DFT results

hybrid DFT (HSE06) run on PdV₂N in P6₃/mmc, hexagonal finished: calculated band gap = 0.00 eV
DFT (PBEsol) run on Hf₃ScO₂S₂ in P3m1, trigonal finished: formation energy = -1.96 eV/atom